## monoclinic rubidium vanadium chloride RbVCl$_{6}$ (space group C2/m), (010) slab, 6.9 Å slab
r2SCAN meta-GGA results
conduction band minimum below the vacuum level: 6.3 eV

## orthorhombic Si$_{2}$GeSn (space group Fmm2), (010) slab, 4.8 Å layer with hydrogen surface passivation
HSE06 hybrid DFT results
conduction band minimum below the vacuum level: 3.5 eV

## monoclinic indium aluminum chloride InAlCl$_{6}$ (space group C2), two-dimensional structure, 3 layers thick
HSE06+D3 results
conduction band minimum below the vacuum level: 3.5 eV

## AgCdAlTe3 (space group Cm), (010) surface, 11.1 Å film
DFT (PBEsol) results
conduction band minimum below the vacuum level: 3.9 eV

## ZrBrCl, selenium dopant on a chlorine site (SeCl) in a sheet, dopant: Se, 25%
r2SCAN meta-GGA results
remark: doubtful
conduction band minimum below the vacuum level: 4.5 eV

## Y2GeCl2 (space group P-3m1), sheet, 1 layer
rVV10 results
conduction band minimum below the vacuum level: 4.3 eV

## orthorhombic Ag$_{2}$CdSiS$_{2}$Se$_{2}$ (space group Fmm2), (110) slab, 14.1 Å slab
r2SCAN meta-GGA results
conduction band minimum below the vacuum level: 5.1 eV

## In3GaP4 (space group I-42m), (100) surface, 14.4 Å film
MS-PBEl results
conduction band minimum below the vacuum level: 3.9 eV

## β-CsBiS$_{2}$ (space group P2$_{1}$/c), (001) slab, 10.8 Å slab
r²SCAN+SOC results
conduction band minimum below the vacuum level: 2.6 eV

## monoclinic Cs$_{2}$CdAsH (space group P2$_{1}$/m), (010) slab, 6.7 Å slab
HSE06 hybrid DFT results
conduction band minimum below the vacuum level: 1.3 eV

## PbAl2TiO6 (space group C2/c), (001) surface, 5.5 Å film
r2SCAN meta-GGA results
conduction band minimum below the vacuum level: 2.9 eV

## TeSe$_{2}$, two-dimensional structure
HISS results
conduction band minimum below the vacuum level: 5.1 eV

## orthorhombic InGaNAs (space group Pmc2$_{1}$), (110) slab, 6.6 Å slab
DFT-LDA results
conduction band minimum below the vacuum level: 4.4 eV

## tetragonal rubidium hexabromotellurate (space group I4/m), (101) slab, 12.4 Å slab
HSE06 hybrid DFT results
conduction band minimum below the vacuum level: 3.6 eV

## orthorhombic Rb$_{5}$ClI$_{4}$ (space group Immm), (010) slab, 10.8 Å slab
HSE06 hybrid DFT results
conduction band minimum below the vacuum level: 1.3 eV

## orthorhombic AlSiP$_{3}$ (space group Pnma), (001) slab, 9.1 Å slab
DFT (PBEsol) results
conduction band minimum below the vacuum level: 4.9 eV

## HfTiSnS6 (space group Cm), sheet, 1 layer
HSE06+D3(BJ) results
conduction band minimum below the vacuum level: 5.5 eV

## monoclinic rubidium beryllium iodide RbBeI$_{3}$ (space group C2/m), (001) slab, 18.0 Å slab
MS1 results
conduction band minimum below the vacuum level: 1.2 eV

## tetragonal cadmium mercury zinc selenide CdHg$_{2}$Zn$_{2}$Se$_{5}$ (space group I$\bar{4}$m2), (100) slab, 4.2 Å slab
r2SCAN meta-GGA results
conduction band minimum below the vacuum level: 3.8 eV

## monoclinic indium gallium aluminum oxide InGa$_{2}$AlO$_{6}$ (space group C2/c), (001) slab, 7.8 Å slab
r²SCAN+rVV10 results
conduction band minimum below the vacuum level: 4.7 eV

## orthorhombic cadmium mercury telluride Cd$_{2}$Hg$_{3}$Te$_{5}$ (space group Imm2), (100) slab, 4.6 Å slab
DFT (PBEsol) results
conduction band minimum below the vacuum level: 3.6 eV

## indium selenide InSe$_{2}$, two-dimensional structure
HSE06 hybrid DFT results
conduction band minimum below the vacuum level: 4.8 eV

## monoclinic InGa$_{2}$Te$_{2}$Se (space group Cm), two-dimensional structure, 2 layers thick
HSE06+D3 results
conduction band minimum below the vacuum level: 3.6 eV

## SnGe4S2Te3 (space group R3m), (11-20) surface, 8.1 Å film
SOGGA results
conduction band minimum below the vacuum level: 3.9 eV